Calculated properties

Crystal & Symmetry & System & Theory & Remark & Axial component b of the ¹⁸¹Ta hyperfine tensor (A∥ = A_iso + 2b) [MHz] \\
\hline
monoclinic hafnium(IV) oxide & - & complex formed by a substitutional C impurity at the O site and a substitutional Ta impurity at the Hf site, charge +2, spin 1/2, on the O site with 3 Hf at a mean 2.08 Å, about C1 symmetry, nucleus: Ta with 6 O at 1.98 to 2.19 Å and 1 C at 2.05 Å, part of the defect, 2.05 Å from the atom with the most spin & PBEsol on HSE06 geometries & transition-metal guests' couplings missed their lab check; the orbital term is left out, and may be large; the isotropic part lacks core polarization & -8.43 \\
monoclinic zirconium(IV) oxide & #14 & complex formed by a substitutional N impurity at the O site and a substitutional Ta impurity at the Zr site, charge -1, spin 1/2, on the O site with 4 Zr at a mean 2.21 Å, about C1 symmetry, nucleus: Ta with 6 O at 2.06 to 2.26 Å and 1 N at 2.11 Å, part of the defect and with the most spin & r²SCAN on HSE06 geometries & transition-metal guests' couplings missed their lab check; the orbital term is left out, and may be large; the isotropic part lacks core polarization; in a test radical the isotropic part was over 25% off the all-electron value & 54.5 \\
ordered Hf0.5Zr0.5O2 & #7 & complex formed by a substitutional Ta impurity at the Hf site and a substitutional Y impurity at the Hf site, polar orthorhombic phase, Hf and Zr in alternate (001) planes, charge +1, spin 1/2, about C1 symmetry, nucleus: Ta with 7 O at 1.93 to 2.20 Å, part of the defect, 4.32 Å from the atom with the most spin & PBEsol on HSE06 geometries & transition-metal guests' couplings missed their lab check; a lower, rearranged state exists; the isotropic part lacks core polarization & 0.48 \\